When Pt₂NiAl₃ (space group R3m) is calculated with mBEEF, the mean density of states in a window of roughly ±0.2 eV centred on E_F is 0.462 states/eV per atom. We ran GW (G₀W₀@PBEsol) on CsKRb2Li4Te4 (space group I4mm) and found that its theoretical lowest direct band-gap energy E_dir is 3.579 eV. We ran r²SCAN on TiNbSnC (space group P3̄m1) (same cell size and shape as TiNbGaC) and found that its mean density of states in a window of roughly ±0.2 eV centred on E_F is 0.394 states/eV per atom. We ran HSE06 on NbCoPd (space group Imm2) (remark: doubtful) and found that its theoretical VBM–CBM gap is 0.00 eV.